First-principles data

Calculations on alpha-CTa$_2$(01$\bar{1}$3) in P$\bar{3}$m1 with r2SCAN yield a surface energy per unit area of 3.27 J/m².

With PBEsol, we obtain for H$_4$S$_2$Sc$_3$Zr in P3m1 a V/N of 12.1 A^3/atom.